DFT results

interstitial O at the coincidence interface of B20 CoSi(001) with bcc Ta(110), one solute atom per 1.15 nm², matched at 6:15 surface cells, rotated by 1°, Ta strained by 2.7% and -3.2%; DFT (r2SCAN) (remark: not checked against measurements; an idealized interface, with no sites tried inside the Ta; may not be fully relaxed; the host has moments that may be an artifact; the interface was relaxed in a higher electronic state); segregation energy at the most stable site, relative to an interstitial site in bulk CoSi (negative = favourable): -5.10 eV